Computed values

Calculations on RbFeSe2 (C2/c) with r²SCAN+rVV10 yield a mean Bader atomic volume of rubidium of 28.5 Å3, a mean Bader atomic volume of iron of 12.8 Å3 and a mean Bader atomic volume of selenium of 37.4 Å3.
With r²SCAN+U, we obtain for Y2V2O7 (Fd-3m) an n-type DOS effective mass of 0.58 m_e, a N_c at 300 K of 1.1e+19 cm^-3, an energy of the next same-spin conduction band above the lowest conduction band of 0.00 eV, an opposite-spin CB edge relative to the overall CB minimum of 1.01 eV, an effective mass (holes) of 11 m_e and a density-of-states mass m_d* for holes of 18 m_e.
With r2SCAN meta-GGA, we obtain for CaNi4Zn8 (I4/mmm) an unscreened free-electron (Drude) plasma energy of 5.70 eV, a lowest unscreened intraband plasma energy over electric-field directions of 4.32 eV, a first (lowest) plasmon energy of 13.02 eV, a plasmonic quality factor −ε_1/ε_2 at 633 nm of 0.17, a solar energy absorption of an opaque layer of 34 % and a luminous transmittance T_lum for a 10 nm thin film of 26 %.
With HSE06 hybrid DFT, we obtain for MoAs2O7 (P21/c) a calculated direct gap E_g^dir of 4.02 eV and a calculated electronic band gap E_g with SOC included of 3.75 eV.
With r²SCAN+U, we obtain for Ba2FeCmO6 (Fm-3m) an interband ε_2 at 3 eV of 1.4 and an interband ε_2 at 5 eV of 1.4.
Calculations on YCoIn4Ga (P4/mmm) with r2SCAN meta-GGA yield a V_zz at the In nucleus of 19.1 ×10²¹ V/m², a quadrupole asymmetry parameter for indium of 0.56, an In NQCC (absolute value) of 357 MHz, a highest zero-field quadrupole resonance frequency of the In nuclei of 58.0 MHz, a V_zz at the Ga nucleus of 5.90 ×10²¹ V/m² and a quadrupole asymmetry parameter for gallium of 0.00.
With r2SCAN meta-GGA, we obtain for Pr2Co2Al (Immm) an Al NQCC (absolute value) of 7.14 MHz and a highest zero-field quadrupole resonance frequency of the Al nuclei of 2.01 MHz.
Calculations on MnNi3Al4 (P4/mmm) with r2SCAN meta-GGA yield a mean Bader atomic volume of manganese of 15.8 Å3, a mean Bader atomic volume of nickel of 17.9 Å3 and a mean Bader atomic volume of aluminum of 7.1 Å3.
With r2SCAN meta-GGA, we obtain for Tl2MnInO6 (P1) a bulk/shear modulus ratio of 2.55, a longitudinal sound velocity v_L of 4.87 km s⁻¹, a shear wave velocity of 2.47 km s⁻¹, an average speed of sound of 2.77 km s⁻¹, a T_Debye of 354 K and a minimum lattice thermal conductivity of 1.0 W/(m K).
With r²SCAN+rVV10, we obtain for Pa2Sn2Se7 (Imm2) a formation energy of -1.10 eV/atom.
With r2SCAN meta-GGA, we obtain for GeSiS4 (I-4) a dE_g/dP of -72.5 meV/GPa, a calculated volumetric deformation potential of the energy gap of 1.81 eV, a calculated change in the smallest direct energy gap per unit volumetric strain of -0.28 eV and a bulk modulus B of 25.0 GPa.
Calculations on La2FeN3 (C2/c) with r2SCAN meta-GGA yield an electron m* at 14° relative to the c axis of 0.87 m_e and a conduction-band effective mass normal to that direction of 0.59 m_e.